cubic BAs [F-43m, cubic], nitrogen interstitial (N$_{i}$), charge +1; DFT (PBEsol) (remark: from a small supercell, whose images affect the defect strongly; rough, as its distortion may be an artifact of one k-point); distance between N and its nearest B neighbour 1.39 Å; N–As distance to the 2 nearest As neighbors 1.87 Å